First-principles data

[r²SCAN+rVV10] Ag1 Cl4 Na1 in P1̄: E_form = -0.99 eV per atom
[the RPA on formation and cohesion (on PBEsol's orbitals)] monoclinic double perovskite Sr₂ScNbO₆: formation energy in the random phase approximation = -3.35 eV per atom
[r2SCAN] Cr1 Cs2 Ni1 S4 in C2: mass per unit volume = 3.72 g/cm3, formation energy with respect to competing phases = 33 meV per atom, energy of cohesion = 3.70 eV per atom
[PBE] Pd10 Sn5 Tm2 Zr3 in R3̄m: E_form = -0.79 eV per atom
[r2SCAN] Ba1 Lu1 N5 Ta2 in P4/mmm: cell volume per atom = 13.8 A^3/atom
[r2SCAN] YRu2Si2 in I4/mmm: cell volume per atom = 16.6 A^3/atom
[r2SCAN] O4 Sc1 Ta1 in P2₁: magnetization M = 0.00 μB per atom
[r2SCAN] Lu3 N1 Zn1 in Pm3̄m: mass per unit volume = 10.24 g/cm3, energy of cohesion = 4.80 eV per atom, N(EF) = 0.29 per eV per atom
[r2SCAN] As1 Mn1 Pd1 Rh1 in P4/nmm: E_form = -0.37 eV per atom
[RPBE] B10 Cr7 in Cmmm, compare: elements: V_RPBE = 8.03 A^3/atom, E_form (GGA-RPBE) = -0.422 eV per atom, highest RPBE on-site magnetic moment = 0.00 Bohr magnetons
[PBE] Al1 Be2 Cr1 O5 in Cc: mass per unit volume = 3.82 g/cm3, formation energy with respect to competing phases = 114 meV per atom, energy of cohesion = 5.89 eV per atom
[PBE] B3 La4 Li1 N6 in Im3̄m: magnetization M = 0.00 μB per atom
[r2SCAN] K2CuNbS4 in Fddd: magnetization M = 0.00 μB per atom
[r²SCAN+D4] Cl4 I6 O7 S2 in P1: cell volume per atom = 27.8 A^3/atom
[PBEsol+DMFT at 600 K] Mn5 O8 in R3̄m, double counting: following, kelvin: 600: magnetic-ion share of the DMFT DOS at the gap edge where that share is smaller (0 if gapless or if a wide band sets the gap) = 63 %
[r²SCAN+D4] Cl5 O1 P1 S1 in P1: mass per unit volume = 2.06 g/cm3, formation energy with respect to competing phases = 42 meV per atom
[r²SCAN+U] Ce1 F6 K3 in P2₁/c: mass per unit volume = 3.15 g/cm3, formation energy with respect to competing phases = 43 meV per atom
[r2SCAN] CsNiBr3 in P63/mmc: calculated band gap Eg = 2.17 eV
[r²SCAN+U] Cr1 Mn2 O6 Sb1 in R3: E_form = -2.03 eV per atom
[r²SCAN+rVV10] Al1 C6 Sc7 in R3: calculated smallest direct gap = 0.84 eV
[PBE] A15 Ta₃Sn: mass per unit volume = 14.59 g/cm3, energy of cohesion = 6.93 eV per atom, N(EF) = 1.33 per eV per atom
[r²SCANh] Lu1 O8 Rb1 W2 in C2/c: cell volume per atom = 13.0 A^3/atom
[PBE] MnRh2N in I4/mmm: mass per unit volume = 9.73 g/cm3, formation energy with respect to competing phases = 128 meV per atom, energy of cohesion = 5.18 eV per atom, N(EF) = 1.13 per eV per atom
[PBE] Cu3 Li1 Se4 Ti1 in P4̄3m: calculated smallest direct gap = 1.70 eV